Calculated properties

second transition state for In–Sb bond cleavage in In(OH)2(H2O)-SbH2 (InSb cluster model) by HBr in aqueous solution, 3 further explicit waters, etchant at 1 mol/L, its parts already together, a path on which the metal first binds the new group; at this point: H transfer
functional: B3LYP-D4/C-PCM
internuclear distance of the scissile In–Sb bond to the leaving group: 2.776 Å
imaginary-mode frequency ν_i (magnitude): 728 1/cm